We ran r2SCAN+rVV10 on Ba2ScAg3Sb4 (P-4m2) and found that its formation energy per atom is -0.70 eV per atom.
When Sr3La3Zn2RuO12 (No. 8) is calculated with DFT-r2SCAN, the mass density is 6.28 g/cm^3.
When thorium plutonium oxide (Th3PuO8) (No. 166) is calculated with r2SCAN+U, the mean net atomic charge of Th from Bader analysis is 2.77 e, the mean net atomic charge of Pu from Bader analysis is 2.52 e and the mean net atomic charge of O from Bader analysis is -1.35 e.
When LaRu2SiP (No. 107) is calculated with DFT-r2SCAN, the optical reflectivity R at 450 nm is 40 %, the optical reflectivity R at 550 nm is 46 %, the optical reflectivity R at 633 nm is 42 % and the optical reflectivity R at 650 nm is 41 %.